Crystal	Space group	System	Method	Remark	Result
Sr2HgAsSb(100) surface	Cmc21	9.2 Å slab	TASK	-	calculated Eg^dir 2.042 eV
Nb10Ge7(10-10) surface	P-31m	13.4 Å slab	HSE12s	doubtful: it includes the strain energy of another functional's geometry	specific surface energy 2.1 J/m^2
Heusler LiNi2Ge	-	neutral germanium monovacancy (VGe), supercell size: 32 atoms, reference: pure elements	PET-OMat-S (machine-learned potential)	-	formation energy E_f 3.1 eV
CaAg2Ga2	P4/nmm	neutral Ga vacancy (4-fold site), 30-atom cell	r²SCAN+SOC	-	N(E) within ~0.4 eV of EF 0.443 states/eV per atom